Relaxed structures from a DFT study of an N vacancy near the interface of Si3N4 on the polar faces of Al0.25Ga0.75N

They can include metastable forms and reference structures, such as a clean host or a free molecule. Learned potentials proposed many of the starting structures, and made any amorphous part.

A reaction's end (Al20Ga55H22N145Si50, charge +2), relaxed in r2SCAN:
292
Lattice="11.4786 0 0 -0.4415 11.4701 0 -0.3003 -0.2072 23.7841" pbc="T T T"
H 7.307 10.392 0.055
N 10.223 1.19 0.471
N 0.069 6.635 0.522
N 9.191 4.418 0.686
N 6.078 5.008 0.743
N 7.029 1.983 0.774
N 3.855 2.695 0.832
N 0.765 3.522 0.848
N 10.598 9.684 0.837
N 3.116 5.805 0.919
N 8.317 7.374 0.913
N 5.258 8.054 0.937
N 2.153 8.9 0.915
N 1.683 0.416 0.97
N 7.507 10.434 1.041
N 4.417 11.156 0.97
Ga 8.768 2.513 1.27
Ga 10.16 7.859 1.338
Al 9.289 10.966 1.347
Al 0.437 1.673 1.371
Ga 5.715 3.175 1.42
Ga 10.972 4.881 1.412
Ga 7.836 5.575 1.44
Ga 1.813 7.044 1.403
Ga 6.624 0.317 1.545
Ga 3.381 0.909 1.538
Ga 2.602 4.103 1.463
Al 4.769 6.272 1.46
Al 0.868 10.195 1.461
Ga 7.009 8.639 1.563
Ga 3.93 9.347 1.567
N 0.376 1.757 3.28
N 8.81 2.522 3.263
N 10.982 4.852 3.315
N 10.12 7.846 3.291
N 9.254 10.942 3.253
N 5.681 3.321 3.364
N 2.596 4.061 3.404
N 7.833 5.55 3.359
N 4.835 6.332 3.375
N 1.754 7.112 3.386
N 0.88 10.086 3.358
N 6.573 0.225 3.454
N 3.505 0.968 3.451
N 6.967 8.621 3.464
N 3.919 9.329 3.473
Al 3.056 5.832 3.948
Ga 1.693 0.452 3.967
Ga 10.118 1.249 3.964
Ga 7.025 2.036 3.986
Ga 3.92 2.77 4.023
Ga 0.821 3.522 3.976
Ga 9.217 4.297 3.959
Al 6.1 5.062 3.983
Ga -0.018 6.614 4.004
Ga 8.349 7.344 3.983
Al 5.237 8.079 4.038
Al 2.152 8.859 4.026
Ga 10.567 9.649 3.954
Ga 7.49 10.433 4.013
Ga 4.371 11.155 4.079
N 1.702 0.467 5.925
N 10.108 1.235 5.91
N 7.001 1.973 5.937
N 0.785 3.549 5.927
N 9.262 4.306 5.904
N 6.117 5.048 5.864
N 3.008 5.848 5.863
N -0.022 6.564 5.948
N 8.348 7.363 5.914
N 5.206 8.132 5.91
N 2.173 8.857 5.92
N 10.548 9.655 5.898
N 3.908 2.762 5.955
N 7.44 10.457 5.951
N 4.382 11.138 6.018
Ga 8.777 2.509 6.534
Ga 2.576 4.058 6.539
Al 10.991 4.808 6.528
Ga 7.884 5.564 6.503
Ga 4.785 6.324 6.529
Al 1.728 7.1 6.503
Ga 10.121 7.877 6.542
Ga 6.992 8.643 6.519
Al 3.905 9.37 6.539
Al 6.563 0.22 6.553
Ga 3.464 0.973 6.585
Ga 0.393 1.747 6.578
Ga 5.68 3.271 6.558
Ga 0.841 10.149 6.572
Ga 9.227 10.922 6.562
N 10.993 4.796 8.421
N 7.831 5.562 8.435
N 1.725 7.101 8.388
N 3.927 9.337 8.426
N 6.543 0.221 8.452
N 3.427 1.01 8.547
N 0.421 1.706 8.547
N 8.762 2.508 8.472
N 5.635 3.291 8.51
N 2.611 4.011 8.495
N 4.83 6.322 8.483
N 10.108 7.917 8.48
N 6.952 8.63 8.457
N 0.851 10.201 8.543
N 9.22 10.921 8.508
Ga 9.2 4.32 9.03
Ga -0.041 6.608 9.027
Ga 8.319 7.366 9.021
Al 5.228 8.098 9.029
Ga 10.091 1.241 9.12
Ga 6.983 2.002 9.104
Al 3.901 2.768 9.109
Ga 0.839 3.525 9.135
Al 6.112 5.042 9.051
Ga 3.021 5.821 9.084
Ga 2.158 8.861 9.112
Ga 7.435 10.411 9.085
Ga 4.316 11.14 9.066
Al 1.722 0.463 9.181
Ga 10.562 9.696 9.196
N 6.125 5.015 10.94
N -0.031 6.648 10.949
N 8.339 7.392 10.932
N 5.212 8.103 10.914
N 3.9 2.777 11.017
N 9.182 4.32 10.952
N 2.959 5.848 11.029
N 7.432 10.415 11.045
N 4.261 11.058 11.016
N 1.699 0.47 11.129
N 10.066 1.3 11.065
N 7.029 1.978 11.079
N 0.806 3.502 11.133
N 2.177 8.807 11.077
N 10.557 9.762 11.218
Ga 10.952 4.872 11.513
Ga 4.778 6.29 11.525
Ga 6.472 0.158 11.596
Al 8.777 2.584 11.569
Ga 5.676 3.252 11.628
Ga 7.853 5.631 11.575
Ga 10.091 7.91 11.605
Ga 6.981 8.608 11.562
Al 3.923 9.272 11.597
Ga 3.498 0.984 11.668
Al 0.342 1.72 11.661
Al 1.659 7.071 11.655
Ga 2.582 4.071 11.763
Ga 9.124 11.029 11.75
Ga 0.941 10.115 11.85
H 0.204 1.527 13.24
H 3.944 1.207 13.334
N 6.059 -0.067 13.423
N 8.914 2.955 13.374
N 10.764 5.198 13.441
N 4.983 6.143 13.422
N 8.044 5.785 13.497
N 1.373 7.139 13.528
N 9.974 7.822 13.506
N 6.966 8.318 13.462
N 4.042 8.7 13.547
N 2.909 4.292 13.641
N 5.546 3.184 13.705
N 8.963 0.005 13.808
H -0.045 4.53 13.85
N 1.577 9.826 13.79
Si 9.114 4.574 13.919
H 4.234 9.643 13.925
H 6.513 3.419 13.954
Si 8.37 7.425 14.002
Si 5.474 7.64 14.023
Si -0.234 6.828 14.092
Si 4.514 4.695 14.151
Si 5.469 1.313 14.336
H 0.407 2.656 14.252
Si 2.373 8.322 14.272
H 9.273 10.984 14.344
Si 8.772 1.725 14.531
Si 6.906 11.195 14.509
N 0.523 3.368 14.992
N 7.178 1.403 15.103
Si 2.145 3.887 15.098
Si 0.854 10.594 15.054
N 1.479 0.796 15.35
N 10.623 10.642 15.469
N 9.165 4.316 15.589
N 3.359 2.722 15.669
N 5.677 7.675 15.743
N 8.426 7.858 15.723
N 4.598 0.46 15.771
N 10.024 1.825 15.757
N -0.402 6.749 15.847
N 4.644 4.891 15.88
N 6.569 10.244 15.89
Si 10.574 3.439 15.992
N 2.792 7.959 15.965
Si -0.162 0.796 16.076
Si 2.98 1.163 16.099
H 9.024 5.114 16.193
N 1.925 5.18 16.295
Si 7.006 8.615 16.299
H 6.577 2.183 16.609
Si 4.587 3.382 16.686
Si 9.788 7.548 16.707
Si 4.356 7.878 16.737
N 1.223 9.972 16.68
Si 5.135 10.851 16.778
Si 0.456 5.693 16.986
Si 3.425 5.348 17.063
Si -0.424 10.172 17.078
N 5.934 2.595 17.322
Si 2.445 9.072 17.314
N 4.165 9.532 17.355
N 11.035 4.157 17.45
H 6.803 6.032 17.669
N 10.235 8.897 17.723
N -0.191 0.282 17.816
N 2.542 1.256 17.756
N 9.402 6.413 17.922
H 1.701 0.734 17.985
N 3.61 3.908 18.04
N 4.071 6.645 17.962
N 6.983 8.793 18.035
H 8.987 2.096 18.115
N 6.49 0.127 18.233
N 0.567 6.665 18.417
Si 7.94 5.968 18.602
Si 2.811 2.599 18.746
Si 5.999 1.703 18.773
Si 7.207 10.392 18.788
N 9.615 2.166 18.919
Si 10.054 3.849 18.893
N 2.022 8.718 19.006
N 8.386 4.442 19.203
Si 10.559 6.444 19.224
Si 10.314 0.652 19.25
N 8.864 10.659 19.323
Si 10.039 9.261 19.394
Si 6.497 8.051 19.555
N 4.244 1.903 19.672
Si 4.259 6.157 19.667
Si 1.57 7.209 19.727
N 1.572 2.996 19.891
N 10.974 4.888 19.923
N 5.421 4.811 20.018
Si 1.72 10.141 19.955
N 2.556 5.812 20.09
N 7.51 6.816 20.078
N 6.563 2.515 20.178
N 4.906 7.748 20.212
N 9.91 7.753 20.15
N 6.522 9.705 20.227
N -0.008 9.928 20.163
Si 7.155 4.128 20.321
N 3.542 10.355 20.308
N 2.093 0.354 20.363
Si 1.196 4.618 20.465
Si 4.991 3.226 20.585
Si 3.751 0.523 20.682
Si 4.849 9.395 20.797
H -0.328 10.665 20.8
Si 1.095 1.597 20.924
N 10.945 0.944 20.96
Si 8.719 7.337 21.31
H 0.196 8.223 21.319
N 0.736 7.362 21.372
Si 7.253 10.05 21.817
N 8.329 0.235 22.061
N 7.343 4.35 22.052
N 8.199 8.707 22.142
N 4.495 3.503 22.194
N 0.807 4.802 22.172
N 9.575 6.008 22.19
N 4.098 0.839 22.311
H 5.331 6.052 22.349
N 5.456 10.008 22.339
Si 9.793 1.239 22.401
N 1.647 2.233 22.429
N 10.106 3.023 22.385
H 7.554 0.772 22.477
Si -0.126 6.227 22.497
Si 8.969 4.399 22.708
Si 5.723 4.701 22.785
H 3.006 9.837 22.752
Si 3.402 2.323 22.919
Si 0.375 3.339 22.918
Si 4.091 10.803 23.057
H 10.276 9.474 23.597
H 7.954 7.325 23.688
H 4.978 7.916 23.703
H 1.919 8.689 23.682

A reaction's end (Al20Ga55H22N145Si50, charge +2), relaxed in r2SCAN:
292
Lattice="11.4786 0 0 -0.4415 11.4701 0 -0.3003 -0.2072 23.7841" pbc="T T T"
H 7.394 10.414 0.033
N 10.227 1.208 0.461
N 0.069 6.666 0.522
N 6.988 1.952 0.74
N 9.187 4.424 0.665
N 3.842 2.755 0.842
N 0.765 3.554 0.848
N 6.112 5.036 0.762
N 2.191 8.952 0.819
N 10.617 9.705 0.818
N 1.692 0.45 0.9
N 3.13 5.841 0.906
N 8.341 7.39 0.912
N 5.287 8.079 0.896
N 4.441 11.192 0.93
N 7.537 10.448 1.03
Ga 8.762 2.519 1.229
Ga 10.175 7.885 1.339
Al 9.317 10.982 1.345
Al 0.441 1.701 1.354
Ga 5.711 3.206 1.412
Ga 10.963 4.906 1.406
Ga 7.859 5.595 1.448
Al 4.787 6.299 1.447
Ga 1.828 7.09 1.362
Al 0.892 10.223 1.412
Ga 3.375 0.958 1.504
Ga 2.594 4.154 1.474
Ga 7.034 8.651 1.546
Ga 3.959 9.367 1.494
Ga 6.693 0.313 1.62
N 8.805 2.53 3.229
N 9.269 10.955 3.247
N 0.388 1.77 3.261
N 10.986 4.868 3.307
N 10.133 7.866 3.288
N 0.9 10.109 3.313
N 3.514 0.985 3.417
N 5.693 3.334 3.353
N 2.601 4.087 3.405
N 7.848 5.566 3.361
N 4.847 6.353 3.36
N 1.764 7.141 3.352
N 6.981 8.636 3.448
N 3.933 9.352 3.412
N 6.59 0.233 3.487
Ga 10.126 1.265 3.949
Al 3.065 5.859 3.937
Ga 10.591 9.666 3.942
Ga 1.704 0.467 3.956
Ga 7.034 2.059 3.998
Ga 3.927 2.788 4.012
Ga 0.828 3.539 3.97
Ga 9.224 4.306 3.951
Al 6.11 5.081 3.976
Ga -0.003 6.632 3.993
Ga 8.363 7.359 3.982
Al 5.247 8.101 4.017
Al 2.169 8.881 3.996
Ga 7.517 10.431 4.027
Ga 4.367 11.164 4.066
N 3.017 5.863 5.849
N 1.712 0.477 5.907
N 10.117 1.246 5.894
N 7.01 1.984 5.936
N 3.916 2.772 5.94
N 0.794 3.558 5.916
N 9.271 4.311 5.893
N 6.123 5.059 5.854
N -0.009 6.574 5.935
N 8.358 7.372 5.91
N 5.213 8.147 5.89
N 2.187 8.869 5.892
N 10.564 9.666 5.884
N 7.453 10.463 5.953
N 4.388 11.146 6.001
Al 6.57 0.226 6.549
Ga 8.789 2.517 6.535
Ga 2.584 4.071 6.533
Al 11.001 4.817 6.522
Ga 7.892 5.57 6.499
Ga 4.792 6.337 6.522
Al 1.739 7.113 6.497
Ga 10.134 7.887 6.536
Ga 6.997 8.648 6.52
Al 3.913 9.378 6.533
Ga 3.472 0.984 6.58
Ga 0.402 1.756 6.572
Ga 5.685 3.284 6.557
Ga 0.855 10.158 6.565
Ga 9.243 10.931 6.56
N 6.549 0.223 8.444
N 11.002 4.798 8.414
N 7.839 5.561 8.429
N 1.736 7.106 8.381
N 3.934 9.337 8.416
N 3.435 1.014 8.535
N 0.43 1.709 8.536
N 8.772 2.509 8.466
N 5.641 3.294 8.503
N 2.62 4.015 8.487
N 4.837 6.323 8.474
N 10.119 7.921 8.472
N 6.957 8.63 8.454
N 0.862 10.203 8.531
N 9.23 10.924 8.501
Ga 9.211 4.321 9.031
Ga -0.03 6.61 9.025
Ga 8.328 7.366 9.016
Al 5.232 8.096 9.031
Ga 10.101 1.243 9.122
Ga 6.991 2.005 9.101
Al 3.908 2.769 9.112
Ga 0.85 3.527 9.137
Al 6.118 5.043 9.052
Ga 3.029 5.823 9.09
Ga 2.166 8.864 9.114
Ga 7.442 10.413 9.084
Ga 4.32 11.142 9.065
Al 1.732 0.466 9.179
Ga 10.572 9.7 9.195
N 9.194 4.312 10.95
N 6.131 5.007 10.94
N -0.02 6.642 10.945
N 8.347 7.385 10.922
N 5.212 8.088 10.914
N 3.906 2.771 11.014
N 2.964 5.84 11.036
N 7.436 10.409 11.04
N 4.262 11.053 11.004
N 1.704 0.466 11.116
N 10.075 1.296 11.063
N 7.038 1.977 11.07
N 0.817 3.497 11.134
N 2.183 8.806 11.076
N 10.564 9.759 11.21
Ga 10.963 4.867 11.519
Ga 4.782 6.273 11.546
Ga 6.471 0.159 11.583
Al 8.785 2.577 11.574
Ga 5.679 3.24 11.634
Ga 7.862 5.623 11.57
Ga 10.1 7.905 11.597
Ga 6.983 8.598 11.556
Al 3.93 9.268 11.6
Ga 3.499 0.977 11.694
Al 0.354 1.712 11.663
Al 1.666 7.069 11.662
Ga 2.596 4.061 11.781
Ga 9.13 11.025 11.753
Ga 0.947 10.117 11.854
H 0.227 1.509 13.242
H 3.879 1.172 13.32
N 6.059 -0.056 13.406
N 8.916 2.939 13.38
N 10.774 5.189 13.445
N 4.981 6.101 13.447
N 6.963 8.279 13.443
N 8.055 5.766 13.485
N 1.378 7.144 13.534
N 9.979 7.812 13.491
N 4.049 8.684 13.543
N 5.552 3.145 13.717
N 2.928 4.247 13.665
N 8.981 -0.005 13.794
N 1.578 9.836 13.794
H -0.036 4.524 13.861
Si 9.121 4.558 13.92
H 4.256 9.621 13.928
H 6.52 3.376 13.967
Si 8.377 7.406 13.984
Si 5.475 7.607 14.024
Si -0.231 6.826 14.094
Si 4.533 4.646 14.194
H 0.404 2.644 14.275
Si 2.377 8.333 14.278
H 9.284 10.972 14.34
Si 5.5 1.301 14.372
Si 8.774 1.713 14.549
Si 6.919 11.172 14.473
N 0.516 3.363 15.007
N 7.186 1.37 15.114
Si 2.143 3.864 15.118
Si 0.872 10.604 15.071
N 1.496 0.801 15.398
N 10.639 10.644 15.488
N 9.16 4.31 15.591
N 3.331 2.701 15.735
N 5.679 7.629 15.743
N 8.437 7.834 15.696
N 4.606 0.425 15.771
N 10.031 1.818 15.765
N -0.411 6.751 15.849
N 6.568 10.164 15.789
N 4.678 4.818 15.934
Si 10.565 3.435 16.007
N 2.804 8.004 15.968
Si -0.15 0.8 16.091
Si 2.992 1.139 16.179
H 9.004 5.106 16.192
N 1.923 5.211 16.261
Si 7.016 8.571 16.274
Si 9.776 7.546 16.709
Si 4.365 7.895 16.73
N 1.251 9.994 16.698
Si 5.224 10.831 16.741
H 6.367 2.008 16.845
Si 4.522 3.33 16.811
Si 3.421 5.369 17.047
Si 0.455 5.704 16.977
Si -0.394 10.177 17.098
Si 2.482 9.114 17.344
N 4.218 9.544 17.371
N 5.689 2.351 17.542
N 11.025 4.174 17.458
H 6.753 6.041 17.692
N 10.258 8.893 17.725
N -0.165 0.3 17.832
N 2.558 1.266 17.869
N 9.352 6.42 17.929
N 4.05 6.674 17.946
N 6.812 0.101 18.026
N 7.054 8.752 18.004
H 1.726 0.708 18.067
N 3.494 3.974 18.061
H 8.781 2.099 18.358
N 0.546 6.684 18.417
Si 7.884 5.977 18.629
Si 7.346 10.347 18.702
Si 2.638 2.718 18.775
Si 10.014 3.864 18.886
Si 5.936 1.304 18.952
N 9.594 2.177 18.97
N 2.097 8.723 19.035
Si 10.332 0.665 19.243
N 8.309 4.411 19.176
Si 10.515 6.484 19.208
N 8.944 10.652 19.333
Si 10.074 9.272 19.4
Si 6.477 8.113 19.561
Si 4.241 6.271 19.658
Si 1.57 7.2 19.711
N 4.926 -0.066 19.81
N 1.241 3.023 19.783
N 10.87 4.95 19.931
N 3.721 2.318 20.037
N 5.399 4.912 20.017
N 2.532 5.819 20.097
N 7.471 6.856 20.1
N 9.88 7.777 20.148
N 4.86 7.944 20.141
N 6.337 2.475 20.215
N 6.603 9.764 20.166
N 0 9.924 20.194
Si 7.086 4.038 20.289
Si 1.751 9.848 20.316
Si 1.073 4.658 20.45
Si 4.848 3.396 20.598
Si 4.805 9.788 20.571
N 2.137 0.274 20.71
Si 3.81 0.783 20.685
H -0.341 10.686 20.79
Si 1.045 1.703 20.916
N 10.969 0.935 20.983
Si 8.682 7.373 21.304
H 0.109 8.204 21.28
N 0.691 7.374 21.354
H 2.044 0.015 21.71
Si 7.3 10.104 21.737
N 8.366 0.288 21.999
N 7.345 4.305 22.023
N 0.76 4.849 22.168
N 9.539 6.047 22.207
N 8.202 8.758 22.155
N 5.488 10.203 22.238
H 7.564 0.868 22.263
N 4.506 3.659 22.267
N 4.097 0.965 22.367
Si 9.815 1.262 22.384
N 1.656 2.34 22.396
N 10.116 3.044 22.374
H 5.484 6.148 22.384
Si -0.165 6.268 22.494
Si 8.959 4.418 22.677
Si 5.776 4.762 22.799
Si 3.393 2.486 22.92
Si 0.357 3.393 22.922
Si 4.538 11.253 23.116
H 1.945 8.722 23.581
H 10.265 9.483 23.579
H 7.982 7.326 23.686
H 5.015 7.915 23.659

A reaction's end (Al20Ga55H22N145Si50, charge +2), relaxed in HSE06:
292
Lattice="11.4786 0 0 -0.4415 11.4701 0 -0.3003 -0.2072 23.7841" pbc="T T T"
H 7.332 10.395 0.058
N 10.225 1.191 0.471
N 0.067 6.635 0.515
N 9.192 4.419 0.682
N 6.08 5.008 0.74
N 7.032 1.984 0.793
N 3.856 2.695 0.83
N 0.768 3.523 0.846
N 10.6 9.686 0.848
N 3.116 5.806 0.936
N 8.321 7.377 0.915
N 5.26 8.055 0.945
N 2.154 8.905 0.922
N 1.686 0.416 0.983
N 7.513 10.433 1.045
N 4.421 11.154 0.967
Ga 8.772 2.514 1.273
Ga 10.162 7.861 1.343
Al 0.44 1.673 1.374
Ga 5.716 3.178 1.421
Ga 10.974 4.881 1.406
Ga 7.836 5.578 1.438
Ga 1.811 7.048 1.402
Al 9.293 10.968 1.357
Ga 6.628 0.313 1.547
Ga 3.387 0.909 1.539
Ga 2.603 4.101 1.465
Al 4.77 6.272 1.465
Al 0.87 10.197 1.476
Ga 7.012 8.639 1.568
Ga 3.931 9.347 1.571
N 0.378 1.759 3.284
N 8.814 2.523 3.266
N 10.982 4.854 3.311
N 10.122 7.845 3.296
N 9.256 10.942 3.262
N 5.682 3.322 3.366
N 2.597 4.06 3.406
N 7.836 5.551 3.357
N 4.839 6.332 3.379
N 1.752 7.114 3.386
N 0.882 10.087 3.369
N 6.575 0.225 3.457
N 3.51 0.969 3.452
N 6.97 8.622 3.469
N 3.921 9.331 3.477
Al 3.057 5.833 3.945
Ga 1.698 0.454 3.967
Ga 10.12 1.25 3.966
Ga 7.027 2.036 3.985
Ga 3.922 2.772 4.025
Ga 0.821 3.526 3.976
Ga 9.22 4.299 3.959
Al 6.103 5.062 3.985
Ga -0.017 6.612 4.006
Ga 8.349 7.343 3.986
Al 5.239 8.08 4.041
Al 2.156 8.857 4.03
Ga 10.568 9.648 3.958
Ga 7.49 10.434 4.017
Ga 4.374 11.155 4.082
N 1.704 0.468 5.925
N 10.11 1.235 5.912
N 7.003 1.973 5.937
N 0.787 3.549 5.927
N 9.263 4.306 5.905
N 6.119 5.048 5.867
N 3.01 5.847 5.862
N -0.021 6.564 5.95
N 8.349 7.363 5.917
N 5.209 8.131 5.913
N 2.175 8.856 5.923
N 10.549 9.654 5.902
N 3.909 2.762 5.956
N 7.442 10.457 5.954
N 4.383 11.138 6.021
Ga 8.779 2.509 6.534
Ga 2.577 4.058 6.537
Al 10.993 4.807 6.529
Ga 7.885 5.564 6.505
Ga 4.786 6.324 6.527
Al 1.73 7.098 6.503
Ga 10.123 7.877 6.545
Ga 6.992 8.644 6.521
Al 3.908 9.368 6.539
Al 6.565 0.22 6.554
Ga 3.465 0.974 6.586
Ga 0.395 1.746 6.577
Ga 5.681 3.271 6.558
Ga 0.843 10.15 6.571
Ga 9.229 10.922 6.564
N 10.993 4.794 8.423
N 7.832 5.561 8.437
N 1.726 7.099 8.388
N 3.929 9.335 8.427
N 6.545 0.221 8.454
N 3.43 1.009 8.548
N 0.422 1.705 8.546
N 8.763 2.507 8.472
N 5.636 3.29 8.51
N 2.613 4.012 8.493
N 4.83 6.321 8.482
N 10.108 7.916 8.483
N 6.954 8.629 8.46
N 0.852 10.199 8.542
N 9.22 10.92 8.511
Ga 9.2 4.318 9.03
Ga -0.039 6.607 9.025
Ga 8.318 7.364 9.023
Al 5.23 8.096 9.028
Ga 10.093 1.24 9.118
Ga 6.985 2.002 9.103
Al 3.902 2.768 9.108
Ga 0.842 3.522 9.132
Al 6.112 5.041 9.051
Ga 3.023 5.821 9.084
Ga 2.159 8.859 9.108
Ga 7.435 10.411 9.087
Ga 4.319 11.138 9.065
Al 1.723 0.462 9.179
Ga 10.563 9.695 9.196
N 6.125 5.012 10.94
N -0.031 6.646 10.949
N 8.338 7.39 10.933
N 5.213 8.099 10.915
N 3.9 2.775 11.017
N 9.184 4.319 10.953
N 2.959 5.847 11.028
N 7.432 10.413 11.048
N 4.264 11.055 11.015
N 1.702 0.467 11.124
N 10.067 1.298 11.062
N 7.029 1.977 11.077
N 0.808 3.502 11.127
N 2.176 8.807 11.074
N 10.557 9.76 11.218
Ga 10.954 4.869 11.512
Ga 4.777 6.287 11.526
Ga 6.473 0.158 11.598
Al 8.778 2.583 11.566
Ga 5.675 3.249 11.625
Ga 7.853 5.628 11.573
Ga 10.09 7.907 11.605
Ga 6.98 8.605 11.564
Al 3.921 9.268 11.59
Ga 3.5 0.981 11.663
Al 0.346 1.719 11.652
Al 1.658 7.071 11.653
Ga 9.126 11.029 11.745
Ga 2.583 4.07 11.76
Ga 0.94 10.115 11.847
H 0.216 1.521 13.231
H 3.935 1.205 13.334
N 6.06 -0.052 13.428
N 8.917 2.954 13.371
N 10.768 5.194 13.44
N 4.986 6.132 13.423
N 8.047 5.779 13.494
N 1.366 7.144 13.527
N 9.968 7.814 13.505
N 6.962 8.308 13.463
N 4.039 8.691 13.543
N 2.906 4.293 13.642
N 5.541 3.176 13.711
N 8.961 0.012 13.815
N 1.575 9.827 13.79
H -0.046 4.528 13.855
Si 9.121 4.571 13.912
H 4.235 9.633 13.918
H 6.505 3.415 13.958
Si 8.366 7.416 14.002
Si 5.47 7.631 14.021
Si -0.239 6.825 14.089
Si 4.507 4.688 14.155
Si 5.474 1.324 14.343
H 0.416 2.654 14.261
Si 2.37 8.325 14.268
H 9.27 10.993 14.351
Si 8.776 1.73 14.533
Si 6.904 11.206 14.515
N 0.527 3.368 14.996
N 7.181 1.409 15.109
Si 2.147 3.894 15.103
Si 0.857 10.595 15.056
N 1.481 0.797 15.356
N 10.629 10.647 15.469
N 9.169 4.312 15.581
N 3.358 2.728 15.669
N 5.673 7.675 15.74
N 8.421 7.854 15.722
N 4.602 0.473 15.772
N 10.031 1.828 15.756
N -0.408 6.746 15.843
N 4.632 4.891 15.882
N 6.567 10.247 15.89
Si 10.577 3.441 15.988
N 2.79 7.961 15.962
Si -0.156 0.797 16.077
Si 2.983 1.169 16.1
H 9.025 5.106 16.186
N 1.918 5.181 16.301
Si 7.001 8.616 16.291
H 6.565 2.181 16.61
Si 4.58 3.384 16.689
Si 9.785 7.547 16.704
Si 4.354 7.881 16.733
N 1.223 9.974 16.679
Si 5.135 10.855 16.777
Si 0.443 5.694 16.985
Si 3.417 5.351 17.065
Si -0.423 10.174 17.078
N 5.923 2.592 17.32
Si 2.444 9.071 17.309
N 4.16 9.535 17.345
N 11.027 4.164 17.447
H 6.801 6.044 17.673
N 10.233 8.897 17.717
N -0.191 0.282 17.815
N 2.541 1.265 17.754
N 9.404 6.412 17.921
H 1.699 0.743 17.979
N 3.609 3.912 18.045
N 4.066 6.649 17.961
N 6.977 8.796 18.03
H 9.007 2.098 18.103
N 6.482 0.128 18.232
N 0.562 6.668 18.413
Si 7.943 5.973 18.602
Si 5.989 1.706 18.772
Si 2.813 2.6 18.75
Si 7.201 10.393 18.78
N 9.626 2.172 18.912
Si 10.053 3.856 18.889
N 2.02 8.719 19.001
Si 10.316 0.654 19.248
N 8.386 4.448 19.204
Si 10.558 6.448 19.224
N 8.86 10.662 19.314
Si 10.035 9.265 19.385
Si 6.495 8.052 19.55
N 4.246 1.899 19.673
Si 4.255 6.159 19.662
Si 1.565 7.207 19.717
N 1.573 3 19.893
N 10.976 4.891 19.919
Si 1.716 10.14 19.947
N 5.416 4.816 20.025
N 2.552 5.816 20.085
N 7.508 6.816 20.075
N 9.902 7.76 20.145
N 6.558 2.526 20.169
N 4.907 7.75 20.207
N 6.519 9.706 20.221
N -0.011 9.931 20.153
Si 7.148 4.141 20.318
N 3.527 10.349 20.322
N 2.088 0.356 20.352
Si 1.193 4.623 20.463
Si 4.99 3.226 20.586
Si 3.742 0.522 20.684
Si 4.846 9.395 20.795
H -0.328 10.672 20.784
Si 1.095 1.601 20.92
N 10.945 0.945 20.959
Si 8.713 7.337 21.304
H 0.174 8.207 21.291
N 0.721 7.352 21.352
Si 7.252 10.047 21.809
N 7.341 4.35 22.049
N 8.337 0.227 22.066
N 8.187 8.701 22.138
N 4.497 3.496 22.194
N 0.803 4.799 22.169
N 9.571 6.006 22.184
N 4.091 0.836 22.311
H 5.322 6.046 22.347
N 5.459 10.012 22.331
Si 9.798 1.236 22.404
N 1.647 2.232 22.426
N 10.107 3.019 22.389
H 7.561 0.767 22.469
Si -0.134 6.221 22.487
Si 8.968 4.397 22.706
Si 5.722 4.697 22.781
H 3.015 9.826 22.755
Si 3.401 2.32 22.917
Si 0.372 3.336 22.916
Si 4.094 10.8 23.053
H 10.285 9.482 23.611
H 7.962 7.334 23.692
H 4.981 7.913 23.713
H 1.917 8.707 23.69
